Computed values

Task: estimate the DFT (r2SCAN) result for Cu$_{7}$Ti$_{10}$S$_{20}$ [Cm, #8].
Answer: energy of formation -1.2 eV per atom

Q: What does DFT (r2SCAN) give for MgRh$_{6}$SiSb$_{3}$ [P-6m2, #187] (remark: metallic, and in good metals electrons carry most of the heat)?
A: The bulk over shear modulus is 4.91, the longitudinal sound speed is 4.85 km/s, the transverse sound speed is 1.94 km/s, the mean sound speed is 2.20 km/s, the Debye temperature is 256 K and the minimum lattice thermal conductivity is 0.74 W/(m K).

Task: estimate the DFT (r2SCAN) result for Ca$_{2}$FeZnN [P4/mmm, #123].
Answer: mean interband ε2 from 800 to 2500 nm 18

Q: What does r2SCAN+rVV10 give for ordered Ba$_{0.5}$Sr$_{0.5}$Cu [P6$_{3}$mc, #186]?
A: The quadrupole coupling size (Sr) is 3.16 MHz and the highest NQR line (Sr) is 0.527 MHz.

Q: What does r2SCAN+rVV10 give for BaPd$_{2}$Sb [Pmmn, #59]?
A: The states at Fermi level with spin-orbit coupling is 0.44 per eV per atom.

Q: What does r2SCAN+rVV10 give for Cs2Ag2UTe4 [C2/m]?
A: The energy above hull is 0.0 meV/atom, the cohesive energy is 3.59 eV/atom and the density is 6.47 g/cm³.

Task: estimate the DFT (r2SCAN) result for Hf$_{4}$GaN$_{2}$ [Cmcm, #63] (remark: metallic, and in good metals electrons carry most of the heat).
Answer: electronic thermal conductivity by Wiedemann Franz at 300 K 19 W/(m K), bulk over shear modulus 1.85, longitudinal sound speed 5.08 km/s, transverse sound speed 2.85 km/s, mean sound speed 3.17 km/s, Debye temperature 383 K and minimum lattice thermal conductivity 0.99 W/(m K)

Task: estimate the DFT (r2SCAN) result for W4Al11 [P-1].
Answer: states at the Fermi level 0.31 per eV per atom

Task: estimate the r2SCAN+rVV10 result for UCl2F2 [C2/m].
Answer: site moments (U) 1.54 μB

Q: What does r2SCAN+rVV10 give for Zn2(BO3)(OH)·H2O [P1]?
A: The hole mass (at 12° from a) is 1.1 m_e, the hole mass (at 12° from the normal to the ac plane) is 2.0 m_e and the hole mass (at 4° from the normal to the ab plane) is 16 m_e.

Q: What does GW (G₀W₀@r2SCAN) give for Cd$_{3}$Te$_{2}$Se [Cc, #9]?
A: The computed band gap is 1.7 eV.

Q: What does r2SCAN+rVV10 give for AgCd$_{2}$AlTe$_{4}$ [I-42m, #121]?
A: The quadrupole coupling size (Al) is 0.256 MHz, the highest NQR line (Al) is 0.077 MHz, the field gradient Vzz (Te) is 13.4 ×10²¹ V/m² and the field gradient's asymmetry (Te) is 0.90.

Task: estimate the DFT (r2SCAN) result for hexagonal MnNiGa [P63/mmc].
Answer: states at the Fermi level 0.39 per eV per atom

Task: estimate the DFT (r2SCAN) result for Sc$_{6}$Si$_{2}$PSe$_{3}$ [C2/m, #12].
Answer: electrons per atom (filled shells, Sc 3d) 1.8, band centre from the Fermi level (filled shells, Sc 3d) -2.80 eV, electrons per atom (filled shells, Si 3p) 3.4, band centre from the Fermi level (filled shells, Si 3p) -1.94 eV, electrons per atom (filled shells, P 3p) 4.1 and band centre from the Fermi level (filled shells, P 3p) -3.31 eV

Q: What does DFT (r2SCAN) give for Rh$_{2}$ZnSi [P4/mmm, #123]?
A: The permittivity at 633 nm (ε1) is 0.73 and the permittivity at 633 nm (ε2) is 15.

Task: estimate the r2SCAN+rVV10 result for Hg$_{2}$HfCl$_{5}$ [P-1, #2].
Answer: volume 28 Å³ per atom